DFT results

r2SCAN+rVV10 gives CTe2 (space group Ibam, #72) (initially orthorhombic Ibam) a lattice constant a of 6.443 Å, a lattice constant b of 8.576 Å, a cell parameter along the c axis of 7.224 Å, a theoretical density of 4.447 g/cm³, a mean distance to the closest neighbouring atom of 1.909 Å and a shortest interatomic distance involving Te of 1.909 Å.
r2SCAN predicts that Sn5Se7 (space group C2/m) has an atomic volume of 28 Å³ per atom.
PBEsol gives Pb9Sb8S21 (space group C2/c, #15) (shear strain of +3.38% between the [100] and [010] directions) a ΔE vs. the undeformed cell of 2.245 meV atom⁻¹ and a shear stress σs of 0.853 GPa.
RPA@r2SCAN gives AlRhRu2 (space group P4/mmm, #123) an E_form of -0.1 eV atom⁻¹.
PBEsol predicts that GaPtHf4 (space group I422, #97) has a calculated E_gap of 0.0 eV.
PBEsol gives AgBa2SbO6 (space group I4/m, #87) (uniaxially strained by +2.4% along [001], zero transverse strain) a ΔE vs. the undeformed cell of 2.967 meV atom⁻¹ and a σ (uniaxial, tension positive) of 2.680 GPa.
evGW@r2SCAN predicts that RbKMnF6 (space group F-43m) (spins parallel) has a calculated E_gap of 9.5 eV.
PBEsol predicts that Rh4Co2In2BC (space group I4/mmm) has a magnetization M of 0.1 Bohr magnetons per atom.